DFT results

hybrid DFT (HSE06) gives a boron atom occupying a silicon lattice site adjacent to a magnesium atom occupying a silicon lattice site in α-quartz silica [P3221, #154] (charge 0, spin 1/2, about C1 symmetry, nucleus: B with 3 O at 1.35 to 1.38 Å, part of the defect, 3.04 Å from the atom with the most spin) (remark: in a test radical the isotropic part was over 25% off the all-electron value) a ¹¹B Fermi contact term A_iso of -0.09 MHz and an A_dip(¹¹B) (A∥ = A_iso + 2A_dip) of 0.71 MHz.

r2SCAN ΔSCF predicts that an O atom (neighbours Zn at 1.95 Å (which has 3 O), Zn at 1.95 Å (4 O), In at 2.08 Å (5 O); 3.38 Å from the defect) at an O vacancy (charge 0; the missing O was bonded to 1 In, 1 Ga and 2 Zn; nearest metals In at 1.9 Å, Zn at 2.0 Å, Zn at 2.2 Å, Ga at 2.3 Å and Zn at 3.6 Å) in InGaZnO4 in a low-density amorphous state at 5.53 g/cm³ (remark: not checked against measurements; a learned potential made the glass) has a ΔBE(O 1s) relative to the O mean in the defect-free film of -0.88 eV.